First-principles data

According to r2SCAN with HSE06 band edges, oxygen incorporated on the sulfur sublattice (O_{S}) in hexagonal gallium sesquisulfide (P61) (Wyckoff site 6a, x = 0.01, y = 0.67, z = 0.71) has a luminescence band width at 300 K for capture of an electron by the defect with charge +1 of 0.40 eV.

At the HSE06 level, phosphorus incorporated on the nitrogen sublattice (P_{N}) in NaLiB2N2H10 (P-1) (crystallographic site 2i, (x, y, z) = (0.11, 0.76, 0.14)) shows an ε(0/+2) − Ev of 1.62 eV and an Ec − ε(0/+2) of 3.94 eV.